Simulation summary

Crystal	Symmetry	Theory	Calculated widest band gap in the vicinity of the Fermi level [eV]	Calculated energy gap between occupied and unoccupied states [eV]	lab value
Pb3SnS4	#31	r2SCAN0	1.647	1.647	-
MgY2S4	#36	DD-r2SCANH	2.588	2.588	MgY2S4 (phase not stated): band gap = 2.38 eV (monoclinic)